- Pt4AgTiCu4 (space group Pmmm), -4.5% biaxial strain in the (100) plane: CHGNet 0.3.0 (machine-learned potential) ΔE vs. the undeformed cell 28.41 meV/atom, average in-plane stress (σxx + σyy)/2 (tensile > 0) -7.086 GPa
- MgZn5S2Te4 (space group P3m1, #156), under 6 GPa pressure: SevenNet-l3i5+D3(BJ) (machine-learned potential) mean atomic volume 23.6 A^3/atom
- Nb4CuSn (space group I422, #97): SevenNet-0 (machine-learned potential) mean atomic volume 17.9 A^3/atom
- BaTl2S2Se2 (space group Cccm): AM05 calculated direct gap Eg,dir 1.310 eV
- Sc2PN (space group P4/mmm, #123), under 3 GPa pressure: optB88-vdW near-Fermi-level density of states (DOS, window half-width ≈ 0.2 eV) 0.075 states/eV per atom
- Mg3Pd4Al2 (space group P-3m1): LDA ΔEf -0.75 eV/atom
- Cu2SiSeTe2 (space group Cmc21, #36): GGA-PBEsol (remark: doubtful: the gap is so narrow that the bands may be inverted) effective mass of electrons 0.39 m0
- TaWV2S8 (space group Pmm2), +2.4% biaxial strain in the (010) plane, other dimensions held: TM near-Fermi-level density of states (DOS, window half-width ≈ 0.4 eV) 0.412 states/eV per atom, near-EF spin polarization -17.32 %, maximum spin magnetic moment on a single atom 1.173 μB
- Cs2Rb2NaLi3S4 (space group Fmm2): r2SCAN+D3(BJ)-ATM average high-frequency dielectric constant 3.603, isotropically averaged refractive index n(λ → ∞) 1.898
- In3GaAlN5 (space group R3m, #160): HSE calculated direct gap Eg,dir 1.300 eV
- TiSnO4 (space group Cmmm, #65): HSE calculated direct gap Eg,dir 3.380 eV
- VSn2S5Se (space group P3m1, #156), in the ZrSn2S5Se lattice: HISS net magnetic moment μ 0.11 μB per atom
- Ti4AuAg (space group P4/mmm, #123): HSE (remark: without LO-TO splitting) highest-frequency Γ mode without LO–TO splitting 314 cm^-1
- MgMnC2O6 (space group R-3, #148), -1% (10-10) biaxial strain: HSE maximum spin magnetic moment on a single atom 4.492 μB, ΔE vs. the undeformed cell 1.248 meV/atom, average in-plane stress (σxx + σyy)/2 (tensile > 0) -2.046 GPa
- HgMgZn2SeTe3 (space group Pm, #6): DD-r2SCANH+SOC calculated band gap Eg 1.14 eV
- BaSr2Tl3Sn3H3 (space group R3): MACE-MPA-0 (machine-learned potential) ΔEf -0.29 eV/atom
- Nb5Cu (space group P4/mmm): GGA-PBEsol calculated band gap Eg 0.00 eV
- Sn2CGe (space group R3m, #160): GGA-PBEsol near-Fermi-level density of states (DOS, window half-width ≈ 0.2 eV) 0.165 states/eV per atom, arithmetic mean of the Voigt and Reuss shear moduli 36.77 GPa, E_VRH 94.42 GPa, C11 118.9 GPa, C12 44.17 GPa, C13 44.10 GPa
- Y4Te3SeS3 (space group C2): GGA-PBEsol mean atomic volume 27.2 A^3/atom
- BiAlO3 (space group Cm, #8): AFQMC E_coh 5.197 eV/atom
- CaBi2SnO6 (space group R3): HSE frequency of the lowest Γ-point optical mode (negative values denote imaginary frequencies) 77.05 cm^-1
- CaZn2La (space group Fm-3m, #225): GGA-PBEsol ΔEf -0.27 eV/atom
- GaB2P3 (space group P3m1, #156), -0.8% (0001) biaxial strain: r²SCAN calculated band gap Eg 0.17 eV
- FrScSe2 (space group P63/mmc, #194): HSE effective mass of electrons 0.50 m0
- Sc3Ru2Tl (space group P4/mmm, #123): SG4 C33 125.8 GPa, C44 56.25 GPa, νH 0.302, speed of sound (longitudinal, polycrystalline) 4.686 km/s, transverse wave speed cT in a polycrystalline solid 2.497 km/s, Debye characteristic temperature from elastic data 316.6 K
- HfSnO4 (space group P2/c, #13): GGA-PBEsol mean atomic volume 13.9 A^3/atom
- CsPdBr3 (space group C2/m, #12), +4.5% (100) biaxial strain: M06-SX calculated band gap Eg 3.17 eV
- HfTiSi (space group Ima2, #46): HSE calculated band gap Eg 0.00 eV
- CoAg3C6P6 (space group P-31m): PET-OMat-S (machine-learned potential) (remark: doubtful: it relaxed to a cell whose proportions differ from the given one's by over 8%) ΔEf 1.08 eV/atom
- BaFI (space group P-6m2): PET-OMAD-S (machine-learned potential) average κL at 300 K 1.679 W m-1 K-1, κL perpendicular to c at 300 K 1.826 W m-1 K-1, κph ∥ c at 300 K 1.385 W m-1 K-1, orientation-averaged phonon thermal conductivity at 300 K for isotopically pure material 1.681 W m-1 K-1
- LiMg3Zn6Al2 (space group R3m, #160): r²SCAN mean atomic volume 16.4 A^3/atom
- Ru4CuPtAl6 (space group C2/m, #12): r²SCAN mean atomic volume 13.3 A^3/atom